First-principles data

DFT (PBEsol) predicts that the (010) surface of GaAl2Sb3 (Imm2) (13.1 Å film) has a surface energy γ of 0.66 J m⁻².
r2SCAN meta-GGA gives CaSiGe (11-20) (R3m, rhombohedral) (slab thickness = 5.8 Å) a surface energy γ of 0.97 J m⁻².
MACE-MPA-0 (machine-learned potential) predicts that the (110) surface of RuPdZnPb (P4mm) (6.8 Å film) has a surface energy γ of 0.73 J m⁻².
DFT-LDA gives D019 SnMg3 (0001) (slab thickness = 5.2 Å) (remark: doubtful: it includes the strain energy of another functional's geometry) a surface energy γ of 0.72 J m⁻².
DFT-LDA gives the (110) surface of CoCuAl (F-43m) (7.7 Å film) (remark: doubtful: it includes the strain energy of another functional's geometry) a surface energy γ of 1.11 J m⁻².
RPBE predicts that KCsS (110) (F-43m, cubic) (slab thickness = 8.2 Å) has a surface energy γ of 0.21 J m⁻².
DFT (PBEsol) gives the (110) surface of fluorite-type CoSi2 (Fm-3m) (7.5 Å film) a surface energy γ of 1.98 J m⁻².
DFT-LDA gives the (110) surface of beta-tin Si (I41/amd) (6.8 Å film) (remark: doubtful: it includes the strain energy of another functional's geometry) a surface energy γ of 1.39 J m⁻². Measurements on Si (Fd-3m) find a surface energy of 1.81 J/m² (single crystal, (110) face, double cantilever beam).
PET-OMat-S (machine-learned potential) predicts that Bi8PdPt3 (0001) (R-3, rhombohedral) (slab thickness = 3.9 Å) has a surface energy γ of 0.34 J m⁻².
PET-OMAD-S (machine-learned potential) predicts that the (010) surface of MgLa6In (Cm) (7.5 Å film) has a surface energy γ of 0.71 J m⁻².
DFT-LDA predicts that L10 CuNi (110) (slab thickness = 7.0 Å) (remark: doubtful: it includes the strain energy of another functional's geometry) has a surface energy γ of 2.44 J m⁻².
vdW-DF-cx gives hcp Ni (10-10) (P63/mmc, hexagonal) (slab thickness = 4.2 Å) (remark: doubtful: it includes the strain energy of another functional's geometry) a surface energy γ of 2.85 J m⁻². When Ni (Fm-3m) is measured, the mean surface energy is 1.86 J/m² (in ultra high vacuum or helium).
PET-OMAD-S+D3(BJ) (machine-learned potential) predicts that ordered In0.5Ga0.5As0.5Sb0.5 (11-20) (P3m1, trigonal) (slab thickness = 6.4 Å) has a surface energy γ of 0.73 J m⁻².
PET-OMAD-S (machine-learned potential) gives PdNbSi (001) (Pnma, orthorhombic) (slab thickness = 14.8 Å) a surface energy γ of 2.34 J m⁻².
DFT (PBE) predicts that delafossite CoPdO2 (11-20) (R-3m, rhombohedral) (slab thickness = 5.6 Å) (remark: doubtful: it includes the strain energy of another functional's geometry) has a surface energy γ of 1.45 J m⁻².
r2SCAN meta-GGA gives tetragonal perovskite HfSrO3 (100) (slab thickness = 5.8 Å) (remark: doubtful: it includes the strain energy of another functional's geometry) a surface energy γ of 1.26 J m⁻².
PBE+D3(BJ) predicts that ordered GaAs0.5P0.5 (010) (Cm, monoclinic) (slab thickness = 5.9 Å) (remark: doubtful: it includes the strain energy of another functional's geometry) has a surface energy γ of 0.86 J m⁻².
r2SCAN meta-GGA predicts that Cd2BaP2 (10-11) (P-3m1, trigonal) (slab thickness = 3.4 Å) has a surface energy γ of 0.51 J m⁻².
DFT (PBE) gives the (11-20) surface of anti-CdCl2-type Cs2O (R-3m) (6.2 Å film) (remark: doubtful: it includes the strain energy of another functional's geometry) a surface energy γ of 0.17 J m⁻².
PW91 predicts that CuAu2 (0001) (P-3m1, trigonal) (slab thickness = 6.6 Å) has a surface energy γ of 0.86 J m⁻².
PET-MAD-S 1.6 (machine-learned potential) predicts that the (11-20) surface of PdPtF6 (R-3) (13.2 Å film) has a surface energy γ of 0.64 J m⁻².
PET-OMAD-S (machine-learned potential) predicts that the (10-10) surface of wurtzite MgTe (P63mc) (16.0 Å film) has a surface energy γ of 0.31 J m⁻².
MACE-MPA-0 (machine-learned potential) gives Ni2Pd (10-10) (P-3m1, trigonal) (slab thickness = 6.9 Å) a surface energy γ of 1.85 J m⁻².
SevenNet-0 (machine-learned potential) predicts that NbSiC2 (10-10) (P63mc, hexagonal) (slab thickness = 5.5 Å) has a surface energy γ of 2.06 J m⁻².